Calculated properties

low-density amorphous structure of InGaZnO₄ at 4.75 grams per cubic centimetre, O atom (bonded to 1 Ga and 2 Zn at 1.80 to 1.89 Å), quenched structure 8, no defects by r²SCAN with semicore states (remark: such values missed their lab check; a learned potential made the glass) -> quadrupole coupling C_Q of ¹⁷O 3.65 MHz
α-quartz SiO₂(0001) surface at a geminal hydroxyl coverage of 9.7 nm⁻², C atom (bonded to 3 H and Al; one of 2 alike) of intact adsorbed AlMe2Cl, surface concentration Γ = 0.70 nm⁻² by HSE06 ΔSCF on r²SCAN+rVV10 geometries (remark: not checked against measurements) -> core-level C 1s binding-energy shift (relative to C bonded to 3 H and Al in gaseous AlMe2Cl) -1.38 eV
Mo(110), with half a layer of O in threefold hollows (2×1), C atom (bonded to 2 F and C, and to Mo of the surface; one of 2 alike) of intact adsorbed hexafluorobutadiene, coverage 0.89 per nm² by RPBE ΔSCF on r²SCAN+rVV10 geometries (remark: not checked against measurements; a bond of the surface opens) -> core-level C 1s binding-energy shift (relative to C bonded to 2 F and C in gaseous C4F6, after adding the adsorbate-free surface's work function) -3.25 eV
the gas-phase reaction Al(CH3CH(CH2)CH3)2Cl → Al(CH3CH(CH2)CH3)Cl + CH3CH(CH2)CH3 by ωB97M-V//PBE0-D3(BJ) in PySCF (remark: not checked against measurements) -> reaction enthalpy at 298 K 338.6 kJ/mol
amorphous HfO2 on monolayer MoS2, O atom (bonded to 1 O at 1.44 Å and 1 Hf at 2.02 Å with an angle of 107°; 0.0 Å from the defect's centre; 2.4 Å into the amorphous HfO2 from the interface) at an O dangling bond (backed by one Hf) (charge +1; 2.4 Å into the amorphous HfO2 from the interface) in a stack by HSE06 on HSE06+D3(BJ) geometries (remark: one small model of the interface; atoms move off their sites) -> intrinsic-atomic-orbital (IAO) charge of O (ground state) -0.43 e
bare Co(0001) surface, C atom (bonded to 3 H and C) of intact adsorbed EtSH, surface concentration Γ = 1.19 nm⁻² by RPBE ΔSCF on r²SCAN+rVV10 geometries (remark: its lab check passed, but had no case like this; at best metastable, as a reacted form is lower; the hole is probably overscreened in this small cell) -> core-level C 1s binding energy (from the Fermi level, calibrated to one measured line) 285.34 eV
RuO4 adsorbed on Si(100)-(2×1), with one Cl on each dimer atom, coverage 0.85 per nm², intact by r²SCAN+rVV10 (remark: at best metastable, as a reacted form is lower in r2SCAN+rVV10; a bond of the surface opens) -> deformation energy of the surface 2.91 eV, deformation energy of the adsorbate 3.33 eV, interaction energy of the deformed adsorbate and surface -8.05 eV, nonlocal dispersion term of the adsorption energy -0.37 eV, zero-point energy change on adsorption 0.03 eV, highest harmonic wavenumber of the adsorbate 992 cm-1
Cu₆TlS₄ in I4/mmm, #139, after r2SCAN structural relaxation by r²SCAN + Boltzmann transport with a constant mean free path (remark: this method missed its lab check; so anisotropic that a polycrystal's value can lie far from the mean) -> apparent carrier density from the size of the mean Hall coefficient at 295 K 0.839 ×10²² cm⁻³, Hall mobility at 295 K per nm of mean free path 2.06 cm²/(V s)
monoclinic HfO2 in P21/c, Mo on Hf's site, charge +1, spin 1/2, about C1 symmetry, nucleus: O with 1 Mo at 1.89 Å and 2 Hf at 2.16 to 2.20 Å, 1.89 Å from the atom with the most spin by DD-PBE0 on HSE06 geometries -> isotropic ¹⁷O hyperfine coupling a 3.40 MHz, axial ¹⁷O hyperfine coupling b (A∥ = a + 2b) -7.37 MHz, quadrupole coupling eQVzz/h of ¹⁷O 3.09 MHz, net spin on the atom (in its Voronoi cell) 0.025 electrons
NH₂N adsorbed on the Ru (101̄1) facet by rev-vdW-DF2 -> shortest bond from adsorbate N to surface Ru 2.12 Å, N-N bond length within the adsorbate 1.40 Å, longest N-H bond length within the adsorbate 1.03 Å
a-Al₂O₃ slab with 7.2 surface OH per nm², Mo(CO)6 adsorbed on a full inhibitor layer of acetic acid (bound by AcOH + OH* → C2H3O2* + H2O; 5.4 per nm²), surface cell area 1.11 nm² by HSE06-D3(BJ)//r²SCAN+rVV10 (remark: not checked against measurements; one patch of a glass that a learned potential made; the reference layer relaxed to a lower form; the slab has a lower form) -> molecular adsorption energy (negative if bound) -0.55 eV
AlH(CH₃)₂(ads) → AlH(CH₃)(ads) + CH₃(ads) on RuAl(100) with Al termination by RPBE//rev-vdW-DF2 (remark: this method puts whole depositions too far uphill) -> reaction energy (each species adsorbed separately) 0.34 eV